[DFT-PBEsol] tetragonal ordered Sn0.5Ge0.5O2 in P-421m, tetragonal, (100) surface, 4.6 Å slab: ionization energy = 8.4 eV
[DFT (LDA)] alpha-germanium, (001) surface, H-passivated thin film, t = 13.0 Å: ionization energy = 4.8 eV